First-principles data

the reaction Al(CH3)2Cl* → Al(CH3)2* + Cl* on Al-terminated RuAl(100) precovered with 1.9 dmbd per nm², 1.61 nm² cell, dmbd: 2,3-dimethylbutadiene / r2SCAN+rVV10//rev-vdW-DF2 (remark: the same calculation in rev-vdW-DF2 missed its lab check on clean surfaces' barriers; the barrier may be too high, as the path starts above the reactants' lowest state; the saddle has no imaginary mode on a rigid slab; the clean surface's cell may differ in width) / energy of the transition state less that on the clean surface, both relative to the gas: 0.38 eV